H interstitial near the o-Hf₀.₅Zr₀.₅O₂(100)/a-Al₂O₃ interface, 1.4 Å into the orthorhombic Hf0.5Zr0.5O2 from interface 1, bonded to 1 O + 1 Zr at charge +1, bonded to 2 Hf + 1 Zr at charge -2
functional: DFT-HSE06
remark: one site in one model; a metastable level; the H stays a proton, with its electrons on the stack's own atoms; this method missed its lab check
transition level above valence band of orthorhombic Hf0.5Zr0.5O2 (+1/0): 5.36 eV
transition level below conduction band of orthorhombic Hf0.5Zr0.5O2 (+1/0): 0.20 eV
transition level above valence band of amorphous Al2O3 (+1/0): 5.06 eV
transition level below conduction band of amorphous Al2O3 (+1/0): 0.38 eV
transition level above valence band of orthorhombic Hf0.5Zr0.5O2 (0/-1): 2.72 eV
transition level below conduction band of orthorhombic Hf0.5Zr0.5O2 (0/-1): 2.84 eV